r2SCAN+rVV10 run on silicon (100) surface in the 2×1 reconstruction with one chlorine atom at each end of every dimer, etch step (*Si)2(*SiCl)SiCl + HCl(g) → (*Si)(*SiCl)SiCl2 + *SiH (HCl breaking the Si-Si back bond; biaxially strained by +2%), 1.23 nm² cell finished: change in zero-point energy from the adsorbed reactant to the transition state = -0.04 eV, ΔZPE (separated reactants → TS) = -0.03 eV, vibrational zero-point correction to ΔE_ads of the unreacted molecule = 0.01 eV, ZPE correction to ΔE_rxn (product relative to separated reactants) = 0.06 eV
r2SCAN+rVV10 run on a-SiO₂ with 4.1 OH/nm², reaction O-H* + O-SiMe2(NMe2)* → (O)2SiMe2* + HNMe2 (later ligand exchange; following O-H* + SiMe2(NMe2)2 → O-SiMe2(NMe2)* + HNMe2; the grafted Si is bonded to one O of the surface), 1.45 nm² cell (remark: one patch of a glass that a learned potential made) finished: zero-point correction to the activation barrier = 0.04 eV, change in the reaction energy on including ZPE, with the products fully separated = 0.04 eV
r2SCAN+rVV10 run on otherwise clean Si(111)-(2×2) with adatoms, reaction Cl* + H* → HCl(g) (recombinative desorption) at an adatom and the nearest rest atom (Ge-Cl and Ge-H), 1.54 nm² cell finished: zero-point correction to the activation barrier = -0.11 eV, change in the reaction energy on including ZPE, with the products fully separated = -0.07 eV